Calculated properties

rVV10 gives MgTe [R-3m] a lowest optical phonon at the zone centre (negative if imaginary) of 58.91 cm⁻¹.
SevenNet-l3i5+D3(BJ) (machine-learned potential) predicts that PN2F5 [P1] (at 3 GPa) (remark: doubtful: it relaxed to a cell whose proportions differ from the given one's by over 8%) has a volume of 14.2 Å³ per atom.